Computed values

Calculations on B incorporated on the Si sublattice in Cu₂ZnSiS₂Se₂ (Fmm2, orthorhombic) (1 in every 4 substituted) with r²SCAN yield a ΔE_sub of 1.16 eV.
Calculations on a neutral Se-on-Pt antisite (site 1 of 5) in Pt5SSe8Te (P3m1) (45-atom cell) with r²SCAN+D3(BJ) yield a N(E) within ~0.4 eV of EF of 0.227 states/eV per atom.
Calculations on a neutral vacant Mn site in Zr₂MnZn (P4/mmm, tetragonal) (32-atom host supercell) with r²SCAN+rVV10 yield a N(E) within ~0.4 eV of EF of 0.753 states/eV per atom.
With r²SCAN+D3(BJ), we obtain for Sn incorporated on the Te sublattice (site 1 of 3) in monoclinic TaTe₂ (C2/m, monoclinic) (x_Sn = 5.56%) a N(E) within ~0.4 eV of EF of 0.440 states/eV per atom.
Calculations on Li incorporated on the Ag sublattice in Ag₄In (I4/m, tetragonal) (x_Li = 6.25%) with r²SCAN yield a unit-cell parameter a of 6.572 Å, a lattice parameter c of 4.171 Å, a ⟨d⟩ from the doped site to its 12 NNs of 2.926 Å and a lattice volume change on a per-atom basis of -0.701 %.
With r²SCAN-L, we obtain for Sc₅Ir₄Pd (P4/mmm, tetragonal) (remark: doubtful: it includes the strain energy of another functional's geometry) a formation energy per atom of -1.07 eV atom⁻¹.
Calculations on the (100) surface of NiAl2 (I4/mmm) (8.0 Å film) with r²SCAN yield a mean nearest-neighbour distance of 2.392 Å, a film thickness (nucleus to nucleus) of 6.538 Å and a closest atom–atom distance of 2.308 Å.
With SOGGA11, we obtain for the neutral Mn self-interstitial in MnI₄ (P1̄, triclinic) (30-atom supercell, Mn-rich conditions) (remark: doubtful: it includes the strain energy of another functional's geometry) a defect formation energy of -2.02 eV.
Calculations on N incorporated on the P sublattice in Sc₂PAs (R3̄m, rhombohedral) (1 in every 13 substituted) with optPBE-vdW yield a N(E) within ~0.4 eV of EF of 0.155 states/eV per atom.
With r²SCAN, we obtain for a (100)-oriented NiAu₂In surface (I4/mmm, tetragonal) (d_slab = 6.1 Å) a mean nearest-neighbour distance of 2.739 Å, a film thickness (nucleus to nucleus) of 4.664 Å and a closest atom–atom distance of 2.614 Å.
With r²SCAN+D3(BJ), we obtain for B substituting for Si in V2Si2O7 (C2/m) (1 in 6) a total magnetic moment per cell of 11 μ_B and a maximum local spin moment of 1.593 μ_B.
Calculations on a neutral Si-on-Ge antisite defect (site 4 of 7) in Ge₇Si₂C₃ (Cm, monoclinic) (36-atom host supercell) with r²SCAN yield a mean outward NN displacement Δr around the defect of -0.077 Å and a maximum host-atom displacement of 0.087 Å.
With PBEsol, we obtain for KSmS2 (R-3m) a unit-cell parameter a of 4.108 Å and a lattice parameter c of 21.57 Å. As measured, KSmS2 (R-3m) has a = 4.107, c = 21.76 Å (α-NaFeO2 type, X-ray diffraction).
With HSE06, we obtain for a neutral Ni-on-Se antisite defect in a sheet of NiSe₂ (36-atom supercell, Se-rich conditions) a defect formation energy of 2.45 eV.
With AM05, we obtain for Y₄Co₂NiGa (Pmm2, orthorhombic) a N(E) within ~0.4 eV of EF of 0.919 states/eV per atom.
Calculations on ScAuZn (P6̄2m, hexagonal) with vdW-DF3-opt2 yield a N(E) within ~0.4 eV of EF of 0.665 states/eV per atom.
Calculations on HfVO₄ (P2/c, monoclinic) with SCAN0 yield a calculated highest occupied to lowest unoccupied eigenvalue gap of 3.756 eV and a maximum local spin moment of 1.003 μ_B.
Calculations on a neutral vacant Cd site (site 4 of 6) in Cd₃HgS₄ (P1, triclinic) (32-atom host supercell) with r²SCAN yield a mean outward NN displacement Δr around the defect of -0.089 Å and a maximum host-atom displacement of 0.173 Å.
With LDA, we obtain for Ir incorporated on the Pd sublattice in L12 PdCu₃ (1 in every 8 substituted) a N(E) within ~0.4 eV of EF of 0.482 states/eV per atom.
With LDA, we obtain for a (100)-oriented Sn₃Ge₂Si surface (I4̄m2, tetragonal) (film thickness: 8.6 Å, termination: H) (remark: doubtful: it includes the strain energy of another functional's geometry) a γ (relative to bulk and molecular H₂) of 0.227 J m⁻².
With r²SCAN, we obtain for Y₄ScGa₃C₄O₄ (Pm, monoclinic) a reciprocal of the direction-averaged inverse hole effective mass of 0.565 m_e and a formation energy referenced to the R3̄m phases of YScCO and YGaCO of 11.5 meV atom⁻¹.
With HSE06, we obtain for TaRh₃Co₃Al (Amm2, orthorhombic) (remark: doubtful: the cell may not be fully relaxed) a N(E) within ~0.4 eV of EF of 0.556 states/eV per atom.
Calculations on Al incorporated on the Ge sublattice (next to 2 Ge, 4 Mo and 5 Ti) in Ti₄Mo₂Ge₅ (C2/c, monoclinic) (1 in every 20 substituted) with r²SCAN yield a ΔE_sub of 0.08 eV.
With r²SCAN+D3(BJ), we obtain for a (101)-oriented CaCu₄Zn₄ surface (I4/m, tetragonal) (d_slab = 15.1 Å) a calculated band gap of 0.00 eV.